{"compound": "tetragonal LaPtIn4Ga2", "space_group": "P4/mmm, #123", "method": "SevenNet-0 (machine-learned potential)", "volume [Å³/atom]": 23.5}